Simulation summary

α-cristobalite SiO2(101) at a single-silanol coverage of 4.9 groups/nm², etch step (*O)3SiF + H2O(g) → (*O)2SiF(OH) + *OH (H2O breaking the Si-O back bond; biaxially strained by +2%), periodic slab with a lateral area of 1.70 nm² by transition-state theory on rev-vdW-DF2//r²SCAN+rVV10 (remark: r2SCAN+rVV10 missed its lab check on barriers; a higher saddle may lie on the way) => log10 of the rate of crossing the barrier in s⁻¹ (from the gas at 1 Torr, per free site, 25 °C) -13.1, log10 of the rate of crossing the barrier in s⁻¹ (from the gas at 1 Torr, per free site, 250 °C) -6.6, log10 of the rate of crossing the barrier in s⁻¹ (from the gas at 1 Torr, per free site, 600 °C) -3.0, log10 of the rate constant of crossing the barrier in s⁻¹ (from the adsorbed state, 25 °C) -12.5, log10 of the rate constant of crossing the barrier in s⁻¹ (from the adsorbed state, 250 °C) -1.8, log10 of the rate constant of crossing the barrier in s⁻¹ (from the adsorbed state, 600 °C) 3.9
otherwise H-covered GaN(0001) surface at −3.0% biaxial in-plane strain, reaction NH3(g) + CH3* → NH2* + CH4(g) (exchange with a surface group; the molecule's H atom bonds to the surface group's C atom, and the rest of the molecule stays on the surface) at a surface Ga atom, θ_H = 0.75 ML, neighbouring Ga site occupied by H, cell area 0.99 nm² by transition-state theory on r²SCAN+rVV10 (remark: not checked against measurements) => log10 of the rate of crossing the barrier in s⁻¹ (from the gas at 1 Torr, per free site, 700 °C) 4.2, log10 of the rate of crossing the barrier in s⁻¹ (from the gas at 1 Torr, per free site, 900 °C) 3.9, log10 of the rate of crossing the barrier in s⁻¹ (from the gas at 1 Torr, per free site, 1100 °C) 3.7, log10 of the rate constant of crossing the barrier in s⁻¹ (from the adsorbed state, 700 °C) 5.9, log10 of the rate constant of crossing the barrier in s⁻¹ (from the adsorbed state, 900 °C) 7.2, log10 of the rate constant of crossing the barrier in s⁻¹ (from the adsorbed state, 1100 °C) 8.0
Si(111):Cl (1 Cl per top Si), etch step (*Si)3SiCl + H2O(g) → (*Si)3Si(OH) + HCl(g) (H2O replacing Cl), periodic slab with a lateral area of 1.15 nm² by transition-state theory on r²SCAN+rVV10 (remark: this method missed its lab check on barriers) => log10 of the rate of crossing the barrier in s⁻¹ (from the gas at 1 Torr, per free site, 25 °C) -14.6, log10 of the rate of crossing the barrier in s⁻¹ (from the gas at 1 Torr, per free site, 250 °C) -7.7, log10 of the rate of crossing the barrier in s⁻¹ (from the gas at 1 Torr, per free site, 600 °C) -4.0, log10 of the rate constant of crossing the barrier in s⁻¹ (from the adsorbed state, 25 °C) -8.0
F-covered monoclinic HfO2(-111), 18.3 F atoms/nm², ligand transfer F* + AlCl2(CH3) → Cl* + AlFCl(CH3), which hands Cl to a top Hf atom (originally bonded to 5 F and 3 O), lateral cell area of 1.31 nm² by transition-state theory on RPBE//r²SCAN+rVV10 (remark: r2SCAN+rVV10 missed its lab check on barriers; a higher saddle may lie on the way; a lower path may exist; other bonds change too; the barrier may be largely the molecule's release from another site; the products lie above the transition state; the starting site has a lower form; the surface is metastable, as it has a lower form; this method's largest rise lies between other states) => log10 of the rate of crossing the barrier in s⁻¹ (from the gas at 1 Torr, per free site, 150 °C) -24.4, log10 of the rate of crossing the barrier in s⁻¹ (from the gas at 1 Torr, per free site, 250 °C) -19.9, log10 of the rate of crossing the barrier in s⁻¹ (from the gas at 1 Torr, per free site, 350 °C) -16.7
Si0.5Ge0.5(100)-(2×1), with one H on each dimer atom, reaction Si-H* + SiCl4 → Si-SiCl3* + HCl (ligand exchange on a hydrogen-ended surface), 1.22 nm² cell by transition-state theory on r²SCAN+rVV10 (remark: not checked against measurements; one random arrangement of the alloy) => log10 of the rate of crossing the barrier in s⁻¹ (from the gas at 1 Torr, per free site, 100 °C) -20.5, log10 of the rate of crossing the barrier in s⁻¹ (from the gas at 1 Torr, per free site, 200 °C) -15.7, log10 of the rate of crossing the barrier in s⁻¹ (from the gas at 1 Torr, per free site, 300 °C) -12.5, log10 of the rate of crossing the barrier in s⁻¹ (from the gas at 1 Torr, per free site, 400 °C) -10.3, log10 of the rate constant of crossing the barrier in s⁻¹ (from the adsorbed state, 100 °C) -13.0, log10 of the rate constant of crossing the barrier in s⁻¹ (from the adsorbed state, 200 °C) -7.5
Ge(110), with one F on each top Ge atom, etch step (*Ge)(*GeF)2GeF + NH3(g) → (*Ge)(*GeF)2Ge(NH2) + HF(g) (NH3 replacing F), 1.36 nm² cell by transition-state theory on r²SCAN+rVV10 (remark: this method missed its lab check on barriers; the products lie above the transition state) => log10 of the rate of crossing the barrier in s⁻¹ (from the gas at 1 Torr, per free site, 250 °C) 4.6, log10 of the rate of crossing the barrier in s⁻¹ (from the gas at 1 Torr, per free site, 600 °C) 3.5, log10 of the rate constant of crossing the barrier in s⁻¹ (from the adsorbed state, 25 °C) 2.5, log10 of the rate constant of crossing the barrier in s⁻¹ (from the adsorbed state, 250 °C) 6.5, log10 of the rate constant of crossing the barrier in s⁻¹ (from the adsorbed state, 600 °C) 8.6
β-Si3N4(0001) with 6.0 NH2 and 6.0 NH per nm², reaction Ga-N-H* + SiH2Cl2 → Ga-N-SiH2Cl* + HCl (next cycle's ligand exchange; following N-H* + GaMe3 → N-GaMe2* + CH4 and then N-GaMe2* + NH3 → N-GaMe(NH2)* + CH4 and then N-GaMe(NH2)* + NH3 → N-Ga(NH2)2* + CH4; the grafted Ga is bonded to one N and one NH2 of the surface), 1.50 nm² cell by transition-state theory on rev-vdW-DF2//r²SCAN+rVV10 (remark: r2SCAN+rVV10 missed its lab check on barriers; a higher saddle may lie on the way; the products lie above the transition state) => log10 of the rate of crossing the barrier in s⁻¹ (from the gas at 1 Torr, per free site, 300 °C) 2.9, log10 of the rate of crossing the barrier in s⁻¹ (from the gas at 1 Torr, per free site, 400 °C) 2.7, log10 of the rate constant of crossing the barrier in s⁻¹ (from the adsorbed state, 100 °C) -0.6, log10 of the rate constant of crossing the barrier in s⁻¹ (from the adsorbed state, 200 °C) 2.3, log10 of the rate constant of crossing the barrier in s⁻¹ (from the adsorbed state, 300 °C) 4.3, log10 of the rate constant of crossing the barrier in s⁻¹ (from the adsorbed state, 400 °C) 5.6
OH-covered a-InGaZnO4 with 6.9 OH sites per nm², reaction O-H* + GaMe3 → O-GaMe2* + CH4 (first ligand exchange), periodic cell with a 1.16 nm² cross section by transition-state theory on RPBE//r²SCAN+rVV10 (remark: r2SCAN+rVV10 missed its lab check on barriers; one patch of a glass that a learned potential made) => log10 of the rate of crossing the barrier in s⁻¹ (from the gas at 1 Torr, per free site, 400 °C) -3.1, log10 of the rate constant of crossing the barrier in s⁻¹ (from the adsorbed state, 100 °C) 5.1, log10 of the rate constant of crossing the barrier in s⁻¹ (from the adsorbed state, 200 °C) 6.6, log10 of the rate constant of crossing the barrier in s⁻¹ (from the adsorbed state, 300 °C) 7.6
hydroxylated rutile-SnO2(110) carrying 4.7 terminal OH nm⁻² and 4.7 bridging OH nm⁻², reaction O-H* + InMe3 → O-InMe2* + CH4 (first ligand exchange), 1.29 nm² slab cell by transition-state theory on rev-vdW-DF2//r²SCAN+rVV10 (remark: r2SCAN+rVV10 missed its lab check on barriers; other bonds change too; sensitive to the slab's thickness) => log10 of the rate of crossing the barrier in s⁻¹ (from the gas at 1 Torr, per free site, 100 °C) 4.6, log10 of the rate of crossing the barrier in s⁻¹ (from the gas at 1 Torr, per free site, 200 °C) 3.4, log10 of the rate of crossing the barrier in s⁻¹ (from the gas at 1 Torr, per free site, 300 °C) 2.7, log10 of the rate of crossing the barrier in s⁻¹ (from the gas at 1 Torr, per free site, 400 °C) 2.2, log10 of the rate constant of crossing the barrier in s⁻¹ (from the adsorbed state, 100 °C) 8.7, log10 of the rate constant of crossing the barrier in s⁻¹ (from the adsorbed state, 200 °C) 9.2
clean GaAs(001) with the c(4×4)β reconstruction, reaction CCl4(g) → CCl3* + Cl* (dissociative adsorption) at the two atoms of one dimer (bare As and bare As), dimer in the middle position of its block, in-plane cell area 1.28 nm² by transition-state theory on HSE06-D3(BJ)//r²SCAN+rVV10 (remark: r2SCAN+rVV10 missed its lab check on barriers; its electronic state is in doubt; the path was followed in a higher electronic state; the saddle may be that of another motion) => log10 of the rate of crossing the barrier in s⁻¹ (from the gas at 1 Torr, per free site, 400 °C) -4.5, log10 of the rate of crossing the barrier in s⁻¹ (from the gas at 1 Torr, per free site, 550 °C) -3.1, log10 of the rate of crossing the barrier in s⁻¹ (from the gas at 1 Torr, per free site, 700 °C) -2.0, log10 of the rate constant of crossing the barrier in s⁻¹ (from the adsorbed state, 400 °C) 2.3, log10 of the rate constant of crossing the barrier in s⁻¹ (from the adsorbed state, 550 °C) 4.3, log10 of the rate constant of crossing the barrier in s⁻¹ (from the adsorbed state, 700 °C) 5.7
AlN(10-10), with one NH2 on each top Al and one H on each top N, reaction N-AlMeCl* + NH2 → N-AlCl(NH2)* + Me (ligand's substitution by a radical; following N-H* + AlMe2Cl → N-AlMeCl* + CH4; the grafted Al is bonded to one N and one NH2 of the surface), 0.93 nm² cell by transition-state theory on rev-vdW-DF2//r²SCAN+rVV10 (remark: not checked against measurements) => log10 of the rate of crossing the barrier in s⁻¹ (from the gas at 1 Torr, per free site, 100 °C) -5.7, log10 of the rate of crossing the barrier in s⁻¹ (from the gas at 1 Torr, per free site, 200 °C) -3.9, log10 of the rate of crossing the barrier in s⁻¹ (from the gas at 1 Torr, per free site, 300 °C) -2.8, log10 of the rate of crossing the barrier in s⁻¹ (from the gas at 1 Torr, per free site, 400 °C) -1.9, log10 of the rate constant of crossing the barrier in s⁻¹ (from the adsorbed state, 100 °C) 0.0, log10 of the rate constant of crossing the barrier in s⁻¹ (from the adsorbed state, 200 °C) 2.1
amorphous Si2N2O with 1.7 × 10¹⁴ NH2/cm², 3.4 × 10¹⁴ OH/cm² and 3.4 × 10¹⁴ NH/cm², etch step (*N)(*O)2Si(OH) + H2O(g) → (*N)(*O)Si(OH)2 + *OH (H2O breaking the Si-O back bond), initial d(Si-O) = 1.62, 1.63, 1.63 Å and d(Si-N) = 1.71 Å at the reacting Si, 1.63 Å bond broken, cell area 1.18 nm² by transition-state theory on HSE06-D3(BJ)//r²SCAN+rVV10 (remark: r2SCAN+rVV10 missed its lab check on barriers; a higher saddle may lie on the way; its edge-sharing tetrahedra may be unusually reactive; one patch of a glass that a learned potential made; one site of one small amorphous model; the surface is metastable, as it has a lower form) => log10 of the rate of crossing the barrier in s⁻¹ (from the gas at 1 Torr, per free site, 250 °C) -6.3, log10 of the rate of crossing the barrier in s⁻¹ (from the gas at 1 Torr, per free site, 600 °C) -3.0, log10 of the rate constant of crossing the barrier in s⁻¹ (from the adsorbed state, 25 °C) -15.7, log10 of the rate constant of crossing the barrier in s⁻¹ (from the adsorbed state, 250 °C) -3.4, log10 of the rate constant of crossing the barrier in s⁻¹ (from the adsorbed state, 600 °C) 3.2